the NbO₂ + Cl⁻ channel of DEA to gaseous NbO₂Cl was studied in PBE0-D3(BJ)//ωB97X-D3(BJ) (remark: not checked against measurements), where its thermochemical threshold energy at 0 K equals 1.14 eV.

Within scalar-relativistic r2SCAN, the isolated neutral Ca–Cd diatomic system (energetically lowest electronic state obtained) is found to have an energy of the next electron configuration found above the lowest (0.45 Å apart) of 0.04 eV, an energy of the next electron configuration found above the lowest (0.5 Å apart) of 0.01 eV, an energy of the next electron configuration found above the lowest (0.6 Å apart) of 0.05 eV, an energy of the next electron configuration found above the lowest (1.3 Å apart) of 0.86 eV, an energy of the next electron configuration found above the lowest (1.4 Å apart) of 0.61 eV and an energy of the next electron configuration found above the lowest (1.5 Å apart) of 0.42 eV.

an added indium atom in amorphous SiO₂ of normal density made by bond switching (in charge state +2, EF = (E_VBM + E_CBM)/2, averaged over the most favourable site per cell) was studied in r2SCAN+rVV10 on r2SCAN geometries (remark: not checked against measurements; the glass is a bond-switching model), where its solution energy (against bulk In) equals 3.48 eV and its solution energy (against a free In atom) equals 0.84 eV.

the gas-phase dissociation FeCpH(CO)2 → FeH(CO)2 + Cp was studied in ωB97M-V//ωB97X-D3(BJ) (remark: not checked against measurements; the double hybrid and the other functionals disagree; a ground state's spin is unsure), where its bond dissociation energy at 0 K equals 3.95 eV.

the surface reaction CHNH₂* → CNH₂* + H* on the Si-terminated MnP-type RhSi(011) surface (axes b < a < c) was studied in rev-vdW-DF2 (remark: not checked against measurements), where its reaction energy (each species adsorbed separately) equals 0.54 eV.

Within scalar-relativistic MP2, the isolated neutral Te–Lu diatomic system (lowest state found, impact parameter b = 0, vs. Ecm) (remark: not checked against measurements) is found to have a distance of closest approach (at 1000 eV) of 0.737 Å.

one W atom on free-standing monolayer 1H-MoS2 with Nb in place of one Mo was studied in rev-vdW-DF2 on r2SCAN+rVV10 geometries (remark: not checked against measurements; the path crosses beside the opening; a trap on the path costs more to leave; assumes that the spin changes freely), where its barrier to pass through the sheet from where it lands equals 1.30 eV.

Within B2GP-PLYP-D3(BJ)//ωB97X-D3(BJ), the gas-phase dissociation InMe2(NMe3) → InMe2 + NMe3 (remark: not checked against measurements) is found to have a bond dissociation energy at 0 K of 0.71 eV.

the gas-phase reaction TeH(NEt2) → TeH + NEt2 was studied in PBE0-D3(BJ), where its Te-N distance to the leaving ligand in the reactant equals 2.016 Å, its total Wiberg-Mayer bond order to the leaving ligand equals 0.92, its relaxed force constant of the bond that breaks equals 250 N/m, its Bader charge on the leaving ligand in the reactant equals -0.41 e and its electronic dissociation energy to unrelaxed fragments equals 206 kJ/mol.

One Ne atom in Si₂₂C₂₂O₃₃H₆₆ model of organosilicate glass (SiCOH) with a methyl-to-silicon ratio of 1 was studied in r2SCAN on r2SCAN+rVV10 geometries (remark: not checked against measurements; the glass is a bond-switching model), where its solution energy at the lowest site (from the free gas, negative if bound, median over 5 cells) equals -0.05 eV.

Within HSE06 + transition-state theory with r2SCAN prefactors, oxygen vacancy (V_O) in amorphous indium zinc oxide with In:Zn = 1:2 (number of atoms: 156, sample index: 4) (remark: a learned potential made the glass; not checked against measurements) is found to have an activation energy of the defect's diffusivity (charge +2, 100 to 400 °C) of 1.05 eV and a log10 of the diffusivity's Arrhenius prefactor in cm²/s (charge +2, 100 to 400 °C) of -2.6.

Within RPBE + transition-state theory with r2SCAN vibrations, an adatom of tungsten on (310)-oriented b.c.c. tungsten (unreconstructed surface) (remark: the same calculation in r2SCAN missed its lab check) is found to have a log10 of the defect's own diffusion coefficient in cm²/s at 300 °C (along [001]) of -19.5, a log10 of the surface mass-transport diffusivity δD in cm³/s at 100 °C (along [001]) of -39.3, a log10 of the surface mass-transport diffusivity δD in cm³/s at 300 °C (along [001]) of -29.1 and a log10 of the surface mass-transport diffusivity δD in cm³/s at 400 °C (along [001]) of -26.3.

Within PBE0-D3(BJ)/SMD//B3LYP-D4, the Si–N scission reaction between F⁻ and a water-solvated silicon nitride cluster (Si(OH)₃-NH₂) (3 added explicit waters, c(etchant) = 1 mol/L, along the associative path) (remark: this method missed its lab check; ωB97M-V's Si-N barriers are far below those from measured etch rates) is found to have a Gibbs energy barrier at 25 °C (largest rise from the reactants or any minimum reached first) of 41.6 kJ/mol and a log10 of the Eyring rate per bond in s⁻¹ (25 °C, 1 mol/L of etchant) of 5.5.

Within HSE06 (relaxed in HSE06), an interstitially incorporated O₂ molecule in amorphous indium-zinc oxide (In:Zn molar ratio of 1:3) (site next to a void, relaxing at q = 0 to triplet O₂ with one O–Zn bond of 2.27 Å and no metal bond on the other O) (remark: a learned potential made the glass; not checked against measurements, and a related check on crystals missed; one site in one model; includes a lasting rearrangement of the glass) is found to have a transition level below conduction band (0/-2) of 0.57 eV and a transition level below conduction band (-1/-2) of 0.23 eV.

TiIrSi (Pnma) (r2SCAN structure, axes b < a < c) was studied in r2SCAN + SOC + Boltzmann transport with a constant relaxation time (remark: the same calculation in r2SCAN missed its lab check on Hall coefficients for a constant mean free path; a component's sign depends on the scattering that is assumed), where its ordinary weak-field Hall coefficient at 295 K (negative if electron-like) (field along a) equals -0.993 ×10⁻¹⁰ m³/C, its ordinary weak-field Hall coefficient at 295 K (negative if electron-like) (field along b) equals -1.93 ×10⁻¹⁰ m³/C, its ordinary weak-field Hall coefficient at 295 K (negative if electron-like) (field along c) equals -1.64 ×10⁻¹⁰ m³/C and its ordinary weak-field Hall coefficient at 295 K (negative if electron-like) (averaged over directions) equals -1.52 ×10⁻¹⁰ m³/C.

A vanadium substitutional on Al in zinc-blende aluminum arsenide (neutral charge state, spin moment 2 μB, defect density 1×10²⁰ cm⁻³) was studied in r2SCAN + T-matrix and Boltzmann transport (remark: this method missed its lab check; leaves out scattering by the defect's spin or reorientation), where its mean phonon-defect scattering rate (0.5 THz) equals 0.012 ns⁻¹, its mean phonon-defect scattering rate (1 THz) equals 0.21 ns⁻¹, its mean phonon-defect scattering rate (1.5 THz) equals 1.3 ns⁻¹, its mean phonon-defect scattering rate (2 THz) equals 6.5 ns⁻¹, its mean phonon-defect scattering rate (3 THz) equals 42 ns⁻¹ and its mean phonon-defect scattering rate (4 THz) equals 27 ns⁻¹.